r2SCAN+U gives SrCa7Mn7TiO24 in No. 160 a magnitude of the Ti quadrupole coupling constant of 0.755 MHz and a frequency of the uppermost Ti NQR line of 0.162 MHz. r2SCAN meta-GGA gives AgZn7Al12 in No. 148 a C11 of 94.4 GPa, a C12 of 80.5 GPa, a C13 of 63.4 GPa, a C33 of 109 GPa, a C44 of 3.5 GPa and a C14 of -2.1 GPa. r2SCAN meta-GGA gives Nb4FeCo in No. 97 a C11 of 257 GPa, a C12 of 115 GPa, a C13 of 154 GPa, a C33 of 288 GPa, a C44 of 46.1 GPa and a C66 of 51.2 GPa. r2SCAN meta-GGA predicts that SrNi2Ir in No. 166 has a C11 of 265 GPa, a C12 of 112 GPa, a C13 of 14.4 GPa, a C33 of 134 GPa, a C44 of 11.2 GPa and a C14 of 4.7 GPa. r2SCAN meta-GGA predicts that BaMgAuSn2 in No. 119 has an average Bader charge of Ba of 1.27 e, an average Bader charge of Mg of 1.50 e, an average Bader charge of Au of -1.03 e and an average Bader charge of Sn of -0.87 e. GW (G₀W₀@r2SCAN) predicts that Sr4As2O in No. 139 has a computed Eg (direct) of 2.46 eV, a spectral weight of the quasiparticle peak at the VBM of 0.76, a quasiparticle weight at the conduction band minimum of 0.79, a computed band gap with SOC of 2.32 eV and a computed minimum direct band gap with spin-orbit coupling of 2.38 eV. r2SCAN meta-GGA gives Ca2Pt6GeP in No. 59 a mean atomic volume of 19.0 Å^3/atom. r2SCAN+U predicts that Co2As2O7 in No. 2 has a 3d orbital population per Co atom (occupied states) of 7.2, a Co 3d-band center vs. VBM (occupied states) of -2.59 eV, a 4s orbital population per As atom (occupied states) of 0.5, an As 4s-band center vs. VBM (occupied states) of -9.79 eV, a 4p orbital population per As atom (occupied states) of 1.2 and an As 4p-band center vs. VBM (occupied states) of -5.99 eV. r2SCAN meta-GGA predicts that Pu2Rh3Ga in R-3m has a magnetization M of 1.69 μB/atom. r2SCAN meta-GGA gives SrLaPdPt in No. 38 a 5d orbital population per La atom (occupied states) of 2.1, a normalized first moment of the occupied La 5d projected density of states about EF of -2.64 eV, a 4f orbital population per La atom (occupied states) of 0.2, a normalized first moment of the occupied La 4f projected density of states about EF of -2.47 eV, a 4d orbital population per Pd atom (occupied states) of 9.5 and a normalized first moment of the occupied Pd 4d projected density of states about EF of -2.95 eV. r2SCAN meta-GGA predicts that Ca3Cu2Zn4 in No. 12 has a shear modulus μ of 17.8 GPa, a Young's modulus (Y) of 47.7 GPa, a Poisson's ratio of 0.34, a calculated density of 4.57 g/cm³, a bulk modulus under hydrostatic loading of 49.1 GPa and an A^U of 0.80. r2SCAN meta-GGA predicts that Mg2ZrRh4Ga in No. 123 has a ρλ along the worst axis of 22.7 ×10⁻¹⁶ Ω m². r2SCAN meta-GGA predicts that CsTlZrF6 in No. 149 has an effective mass of electrons of 1.40 m_e. r2SCAN meta-GGA gives Y3Cu2Ga3 in Cmcm a reflectance (λ = 450 nm) of 39 %, a reflectance (λ = 550 nm) of 47 %, a reflectance (λ = 633 nm) of 53 % and a reflectance (λ = 650 nm) of 54 %. r2SCAN meta-GGA gives Sc2Hf3N4 in No. 164 a shear modulus μ of 145 GPa, a Young's modulus (Y) of 354 GPa, a Poisson's ratio of 0.22, a calculated density of 9.84 g/cm³, a bulk modulus under hydrostatic loading of 213 GPa and an A^U of 0.17. r2SCAN meta-GGA gives La2AgAuGe2 in P3m1 a mean atomic volume of 24.0 Å^3/atom. r2SCAN meta-GGA gives Rh3Ga in No. 44 a mean Rh Bader volume of 14.7 Å³ and a mean Ga Bader volume of 11.0 Å³. r2SCAN meta-GGA predicts that Zr2NbRu3 in No. 65 has a C11 of 300 GPa, a C12 of 167 GPa, a C13 of 152 GPa, a C22 of 307 GPa, a C23 of 156 GPa and a C33 of 320 GPa. r2SCAN+U predicts that Sr2LaWO6 in P-1 has a mean Sr Bader volume of 16.9 Å³, a mean La Bader volume of 18.2 Å³, a mean W Bader volume of 9.8 Å³ and a mean O Bader volume of 14.7 Å³. r2SCAN meta-GGA gives MoFePt4 in C2/m a C11 of 436 GPa, a C12 of 199 GPa, a C13 of 168 GPa, a C22 of 404 GPa, a C23 of 156 GPa and a C33 of 460 GPa. r2SCAN+U gives Pb2VOF6 in C2/c a magnetization M of 0.10 μB/atom. r2SCAN meta-GGA predicts that SrYPd2 in P4/mmm has a shortest Y–Pd bond length of 2.96 angstrom and a shortest Sr–Pd bond length of 3.31 angstrom. r2SCAN+rVV10 gives La4N2S3 in No. 12 an effective electron mass in the b direction of 0.53 m_e, an electron effective mass me* at 8° from a of 1.5 m_e and an electron m* at 8° relative to the a–b plane normal of 5.5 m_e. r2SCAN meta-GGA predicts that Sr2Zn5Si in No. 63 has a shortest Zn–Si bond length of 2.50 angstrom, a nearest-neighbour Zn–Zn distance of 2.53 angstrom and a shortest Sr–Zn bond length of 3.17 angstrom. r2SCAN meta-GGA gives TaFe3 in No. 225 a mean atomic volume of 12.9 Å^3/atom. r2SCAN+rVV10 predicts that La4C2Se in R-3m has a principal EFG component Vzz at the C site of 0.25 ×10²¹ V/m², a carbon electric field gradient (EFG) asymmetry parameter of 0.00, a principal EFG component Vzz at the Se site of 3.08 ×10²¹ V/m² and a selenium electric field gradient (EFG) asymmetry parameter of 0.00. r2SCAN+rVV10 shifted to the HSE06 gap predicts that Pb4(CO3)Cl6·H2O in P21/m has a photon energy at which the direct absorption coefficient reaches 1 μm⁻¹ of 4.75 eV, a computed offset of the absorption onset above the band gap of 0.20 eV, a photon energy at which the direct absorption coefficient reaches 10 μm⁻¹ of 5.11 eV, a 589 nm absorption coefficient due to k-conserving transitions of 0.00 per μm and a maximum theoretical PV efficiency for a 0.5-micrometer-thick absorber (direct absorption only) of 0.0 %. r2SCAN meta-GGA gives Mg2Pd4AuBi in No. 166 a ρλ along the worst axis of 21.3 ×10⁻¹⁶ Ω m². r2SCAN meta-GGA gives Na3SiH7 in No. 12 a mean atomic volume of 10.9 Å^3/atom. r2SCAN meta-GGA predicts that Sc2TiRh5B2 in No. 127 has a 2p orbital population per B atom (occupied states) of 2.5 and a normalized first moment of the occupied B 2p projected density of states about EF of -4.65 eV. r2SCAN meta-GGA gives Hf6ON in R-3 an absorption cross section per particle volume (C_abs/V) for a small sphere immersed in water, 400 to 700 nm of 14 μm²/μm³ and an absorption cross section per particle volume (C_abs/V) for a small sphere immersed in water, 700 to 1350 nm of 4.5 μm²/μm³. r2SCAN meta-GGA predicts that ScPd7Ge2 in No. 139 has an imaginary part of the interband dielectric function at 3 eV of 13 and an imaginary part of the interband dielectric function at 5 eV of 7.1.